DFT results

With r²SCAN+rVV10, we obtain for an O atom (in C4H10AlO4; bonded to 2 O) of the adsorbed product of the step O-AlMe(OiPr)* + O3 → O-AlMe(OCMe2-OOOH)* (earlier: AlMe2(OiPr) monomer binds at O-H and loses Me as CH4) on α-cristobalite SiO2(101) with 4.9 single silanols per nm² (coverage 0.61 per nm²) (remark: the product may have lower forms) a length of the shortest oxygen–oxygen bond of 1.42 Å, a longest O–O bond length of 1.44 Å and a height above the topmost non-hydrogen atom of the adsorbate-free surface of 1.2 Å. With r²SCAN+rVV10, we obtain for an O atom (bonded to 2 O) of intact adsorbed O3 on amorphous InGaZnO4 with 6.9 OH per nm² (coverage 0.86 per nm²) (remark: one small patch, and a learned potential made the glass; the surface is metastable, as it has a lower form; a bond of the surface opens) a length of the shortest oxygen–oxygen bond of 1.37 Å, a longest O–O bond length of 1.44 Å and a height above the topmost non-hydrogen atom of the adsorbate-free surface of 1.0 Å.